Computed values

Crystal & Symmetry & System & measured & Method & Calculated VBM–CBM gap [eV] \\
\hline
orthorhombic AlRuW$_2$ & Cmmm & - & - & GGA-PBEsol & 0.00 \\
rhombohedral ordered AlP$_{0.4}$Sb$_{0.6}$ & R3m & on the lattice of Ga5P2Sb3 & - & HSE & 1.06 \\
KLaTi2O6 & C2/m & +2% uniaxial strain along [010] & - & r2SCAN+D3(BJ)-ATM & 3.98 \\
C54 TiSi2 & Fddd & - & band gap = 0 eV (face-centred orthorhombic, a metal, no gap) & HSE & 0.00 \\
orthorhombic CoCaOS & Cmc2$_1$ & +4.5% shear strain between [010] and [100] & - & HSE & 3.22 \\
tetragonal Al$_7$Ba$_2$Ge & P$\bar{4}$m2 & - & - & r²SCAN & 0.00 \\
MgTiRhAl & F-43m & - & - & SCAN & 0.79 \\
monoclinic Pb$_6$Se$_5$Te & C2/m & - & - & HISS+SOC & 0.30 \\